First-principles data

Q: What does r2SCAN+rVV10 give for an unsupported 5-cation-layer ZrO2 (111) slab cleaved from the cubic Fm-3m phase (ε = +3% (in-plane biaxial), bare faces, constrained to its symmetry) (remark: not checked against measurements; keeps its phase only while its symmetry is held; the k-mesh can miss a band edge)?
A: The ionisation energy (mean of both faces) is 6.90 eV, the mean electron affinity of the two faces is 2.95 eV and the calculated Eg (counting any surface states) is 3.94 eV.

Task: estimate the PBEsol result for wurtzite ZnO doped with Y (8.33% of cation sites), charge-compensated by cation vacancies (4.17% of cation sites) (σ = 0, Zn42Y4O48 SQS (one configuration), homogeneous P reversal, wurtzite → h-BN-like → inverted wurtzite) (remark: not checked against measurements).
Answer: ferroelectric switching barrier 115.9 meV per formula unit and end-point energy difference of the switching path (final minus initial) at fixed dopant arrangement -2.4 meV per formula unit